Within DLPNO-CCSD(T)/CBS//B3LYP-D4 plus ωB97M-V/SMD solvation, Si-C bond rupture in the SiF₃-C₂H₅ model cluster by OH⁻(aq), representing a pristine or plasma-processed low-k film (3 further explicit waters, etchant at 1 mol/L, associative path) (remark: this method missed its lab check) is found to have a Gibbs energy barrier at 25 °C (largest rise from the reactants or any minimum reached first) of 149.6 kJ/mol and a log10 of the Eyring rate per bond in s⁻¹ (25 °C, 1 mol/L of etchant) of -13.4.

Within r2SCAN-D4/SMD//B3LYP-D4, the aqueous cleavage of the Si-N bond of Si(NH2)3-NH2 (a cluster model of silicon nitride) by water (2 further explicit waters, in pure water, an alternative to the lowest path found, associative path) (remark: this method missed its lab check; ωB97M-V's Si-N barriers are far below those from measured etch rates) is found to have a Gibbs energy barrier at 25 °C (largest rise from the reactants or any minimum reached first) of 68.2 kJ/mol.

the aqueous cleavage of the Ge-O bond of GeH(SiH3)2-OH (a cluster model of SiGe) by acid hydrolysis with H3O⁺ (3 further explicit waters, etchant at 1 mol/L, associative path) was studied in ωB97M-V/SMD//B3LYP-D4 (remark: this method missed its lab check), where its Gibbs energy barrier at 25 °C (largest rise from the reactants or any minimum reached first) equals 23.1 kJ/mol, its log10 of the Eyring rate per bond in s⁻¹ (25 °C, 1 mol/L of etchant) equals 8.8 and its log10 of the second-order Eyring rate constant per bond in L mol⁻¹ s⁻¹ (25 °C, dilute limit) equals 8.8.

Within LC-ωPBE-D3(BJ)/SMD//B3LYP-D4, water attack on the Si-H bond of the SiH(GeH₃)₂-H cluster (model for SiGe), aided by H₃PO₄, in aqueous solution (3 further explicit waters, etchant at 1 mol/L, direct path with no adduct) (remark: this method missed its lab check) is found to have a Gibbs energy barrier at 25 °C (largest rise from the reactants or any minimum reached first) of 133.9 kJ/mol and a log10 of the Eyring rate per bond in s⁻¹ (25 °C, 1 mol/L of etchant) of -10.7.

Within PBE0-D3(BJ)/SMD//B3LYP-D4, the aqueous oxidation of the Si-C bond of Si(OH)F₂-CH₃ (a cluster model of a low-k organosilicate) by HO₂⁻ (3 further explicit waters, etchant at 1 mol/L, multistep oxidation) (remark: this method missed its lab check) is found to have a Gibbs energy barrier at 25 °C (largest rise from the reactants or any minimum reached first) of 100.9 kJ/mol and a log10 of the Eyring rate per bond in s⁻¹ (25 °C, 1 mol/L of etchant) of -4.9.

the Sn–N bond-breaking step in wet etching of surface-oxidized tin nitride by aqueous H₂O₂ (SnF₃-NHSn(OH)₃ cluster, no O–O scission) (3 further explicit waters, etchant at 1 mol/L, a path on which the metal first binds the new group) was studied in PBE0-D3(BJ)/SMD//B3LYP-D4 (remark: this method missed its lab check; the metal has fewer neighbors than in many solids, so may react far more easily than its film; the metal may hold too few waters; ωB97M-V's barriers on metals are below measured ones; forms with a further bridge, which can be much lower, were left out), where its Gibbs energy barrier at 25 °C (largest rise from the reactants or any minimum reached first) equals 85.0 kJ/mol and its log10 of the Eyring rate per bond in s⁻¹ (25 °C, 1 mol/L of etchant) equals -2.1.

Within ωB97M-V/SMD//B3LYP-D4, Ge–O bond cleavage in Ge(OH)F₂-OSiH₃ (a cluster model of SiGe oxide) by HCl in aqueous solution (3 further explicit waters, etchant at 1 mol/L, its parts already together, an alternative to the lowest path found, associative path) (remark: this method missed its lab check) is found to have a Gibbs energy barrier at 25 °C (largest rise from the reactants or any minimum reached first) of 50.2 kJ/mol.

Within PBE0-D3(BJ)/SMD//B3LYP-D4, the aqueous oxidation of the Si-P bond of Si(OH)3-PH2 (a cluster model of phosphorus-doped silicon) by HO2⁻ (3 further explicit waters, etchant at 1 mol/L, an alternative to the lowest path found, multistep oxidation) (remark: this method missed its lab check) is found to have a Gibbs energy barrier at 25 °C (largest rise from the reactants or any minimum reached first) of 49.4 kJ/mol.

water-induced rupture of the Si–Si bond in the model SiGe cluster SiF₃-Si(SiH₃)₂GeH₃ in aqueous medium (3 further explicit waters, in pure water, associative path) was studied in PBE0-D3(BJ)/SMD//B3LYP-D4 (remark: this method missed its lab check), where its Gibbs energy barrier at 25 °C (largest rise from the reactants or any minimum reached first) equals 71.8 kJ/mol and its log10 of the Eyring rate per bond in s⁻¹ (25 °C, in pure water) equals 0.2.

the aqueous cleavage of the Si-O bond of Si((CH2)3NH2)(OH)2-OSiH3 (a cluster model of a low-k film or a silane's monolayer) by acid hydrolysis with H3O⁺ (3 further explicit waters, etchant at 1 mol/L, associative path) was studied in PBE0-D3(BJ)/SMD//B3LYP-D4 (remark: this method missed its lab check), where its Gibbs energy barrier at 25 °C (largest rise from the reactants or any minimum reached first) equals 93.2 kJ/mol and its log10 of the Eyring rate per bond in s⁻¹ (25 °C, 1 mol/L of etchant) equals -3.5.

Within LC-ωPBE-D3(BJ)/SMD//B3LYP-D4, the wet chemical oxidation of the Ge-Sn bond in GeSn (cluster model GeF₃-SnH₃) by HO₂⁻ in water (3 further explicit waters, etchant at 1 mol/L, an alternative to the lowest path found, multistep oxidation) (remark: this method missed its lab check; rough, as a constrained structure stands in for a saddle) is found to have a Gibbs energy barrier at 25 °C (largest rise from the reactants or any minimum reached first) of 105.7 kJ/mol.

the aqueous SiF₃-OSi(OH)₃ + HF₂⁻ reaction (Si–O cleavage, SiO₂ cluster model) (6 further explicit waters, etchant at 1 mol/L, associative path) was studied in PBE0-D3(BJ)/SMD//B3LYP-D4 (remark: this method missed its lab check), where its Gibbs energy barrier at 25 °C (largest rise from the reactants or any minimum reached first, even off the path) equals 27.1 kJ/mol and its log10 of the Eyring rate per bond in s⁻¹ (25 °C, 1 mol/L of etchant) equals 8.0.

the aqueous cleavage of the Si-Si bond of SiF3-SiH3 (a cluster model of silicon) by OH⁻ with N(CH3)4⁺ (3 further explicit waters, etchant at 1 mol/L, its parts already together, associative path) was studied in LC-ωPBE-D3(BJ)/SMD//B3LYP-D4 (remark: this method missed its lab check), where its Gibbs energy barrier at 25 °C (largest rise from the reactants or any minimum reached first) equals 94.0 kJ/mol and its log10 of the Eyring rate per bond in s⁻¹ (25 °C, 1 mol/L of preassociated etchant) equals -3.7.

NH₃-promoted Si–N hydrolysis of the silicon nitride model cluster Si(OH)₃-NHSi(OH)₃ in water (3 further explicit waters, etchant at 1 mol/L, an alternative to the lowest path found, associative path) was studied in ωB97M-V/SMD//B3LYP-D4 (remark: this method missed its lab check; ωB97M-V's Si-N barriers are far below those from measured etch rates), where its Gibbs energy barrier at 25 °C (largest rise from the reactants or any minimum reached first) equals 69.1 kJ/mol.

Within LC-ωPBE-D3(BJ)/SMD//B3LYP-D4, the Mo–O bond-breaking reaction of the MoO₃ model cluster MoO₂(OH)-OMoO₂OH with AcOH in water (3 further explicit waters, etchant at 1 mol/L, an alternative to the lowest path found, a path on which the metal first binds the new group) (remark: this method missed its lab check; the metal has fewer neighbors than in many solids, so may react far more easily than its film; the metal may hold too few waters; ωB97M-V's barriers on metals are below measured ones; forms with a further bridge, which can be much lower, were left out) is found to have a Gibbs energy barrier at 25 °C (largest rise from the reactants or any minimum reached first) of 50.4 kJ/mol.

Within r2SCAN-D4/SMD//B3LYP-D4, Si–H bond oxidation in SiH(OH)₂-H by aqueous peracetic acid (PAA) (3 further explicit waters, etchant at 1 mol/L, multistep oxidation) (remark: this method missed its lab check) is found to have a Gibbs energy barrier at 25 °C (largest rise from the reactants or any minimum reached first) of 54.9 kJ/mol and a log10 of the Eyring rate per bond in s⁻¹ (25 °C, 1 mol/L of etchant) of 3.2.

aqueous-phase scission of the Si-N linkage of the cluster Si(NHSiH₃)₂F-NHSiH₃ (model for Si3N4) by AcOH (3 further explicit waters, etchant at 1 mol/L, an alternative to the lowest path found, associative path) was studied in PBE0-D3(BJ)/SMD//B3LYP-D4 (remark: this method missed its lab check; ωB97M-V's Si-N barriers are far below those from measured etch rates), where its Gibbs energy barrier at 25 °C (largest rise from the reactants or any minimum reached first) equals 56.8 kJ/mol.

Within ωB97M-V/C-PCM//B3LYP-D4, the cleavage of the Si–Si bond in the Si cluster model Si(OH)₃-SiH(SiH₃)₂ by aqueous HF₂⁻ (3 further explicit waters, etchant at 1 mol/L, associative path) (remark: this method missed its lab check) is found to have a Gibbs energy barrier at 25 °C (largest rise from the reactants or any minimum reached first) of 48.7 kJ/mol and a log10 of the Eyring rate per bond in s⁻¹ (25 °C, 1 mol/L of etchant) of 4.3.

Within ωB97M-V/C-PCM//B3LYP-D4, the aqueous cleavage of the Si-N bond of Si(OSi(OH)3)(OH)2-NHSiH3 (a cluster model of nitride with silica on it) by H2PO4⁻ (3 further explicit waters, etchant at 1 mol/L, associative path) (remark: this method missed its lab check; ωB97M-V's Si-N barriers are far below those from measured etch rates) is found to have a Gibbs energy barrier at 25 °C (largest rise from the reactants or any minimum reached first) of 56.2 kJ/mol and a log10 of the Eyring rate per bond in s⁻¹ (25 °C, 1 mol/L of etchant) of 3.0.

low-k OSG Si-O scission by F⁻(aq) with NH₄⁺(aq) (cluster model Si(OSiH₃)(CH₃)₂-OSiH₃) (3 further explicit waters, etchant at 1 mol/L, its parts already together, associative path) was studied in ωB97M-V/C-PCM//B3LYP-D4 (remark: this method missed its lab check), where its Gibbs energy barrier at 25 °C (largest rise from the reactants or any minimum reached first) equals 79.3 kJ/mol and its log10 of the Eyring rate per bond in s⁻¹ (25 °C, 1 mol/L of preassociated etchant) equals -1.1.

water-induced rupture of the Si–Si bond in the model SiGe cluster SiF₃-Si(GeH₃)₃ in aqueous medium (3 further explicit waters, in pure water, an alternative to the lowest path found, associative path) was studied in LC-ωPBE-D3(BJ)/SMD//B3LYP-D4 (remark: this method missed its lab check), where its Gibbs energy barrier at 25 °C (largest rise from the reactants or any minimum reached first) equals 96.4 kJ/mol.

Within ωB97M-V/SMD//B3LYP-D4, the Si-O bond-breaking step in the wet etch of Si(OH)₃-OGa(OH)₂(H₂O) (cluster model of Ga silicate) by aqueous F⁻ (3 further explicit waters, etchant at 1 mol/L, associative path) (remark: this method missed its lab check; a lower path may exist; the metal has fewer neighbors than in many solids, so may react far more easily than its film; the metal may hold too few waters; forms with a further bridge, which can be much lower, were left out) is found to have a Gibbs energy barrier at 25 °C (largest rise from the reactants or any minimum reached first) of 60.8 kJ/mol and a log10 of the Eyring rate per bond in s⁻¹ (25 °C, 1 mol/L of etchant) of 2.1.

Within ωB97M-V/SMD//B3LYP-D4, the aqueous cleavage of the Si-N bond of Si(CH3)3-NHSiH3 (a cluster model of SiCN) by HO2⁻ (keeping its O-O bond) (3 further explicit waters, etchant at 1 mol/L, an alternative to the lowest path found, associative path) (remark: this method missed its lab check; ωB97M-V's Si-N barriers are far below those from measured etch rates) is found to have a Gibbs energy barrier at 25 °C (largest rise from the reactants or any minimum reached first) of 87.0 kJ/mol.

Within ωB97M-V/SMD//B3LYP-D4, the aqueous cleavage of the Si-C bond of Si(CH3)(OH)2-CH3 (a cluster model of a low-k organosilicate) by HF (3 further explicit waters, etchant at 1 mol/L, dissociative path) (remark: this method missed its lab check) is found to have a Gibbs energy barrier at 25 °C (largest rise from the reactants or any minimum reached first) of 166.2 kJ/mol, a log10 of the Eyring rate per bond in s⁻¹ (25 °C, 1 mol/L of etchant) of -16.3 and a log10 of the second-order Eyring rate constant per bond in L mol⁻¹ s⁻¹ (25 °C, dilute limit) of -16.3.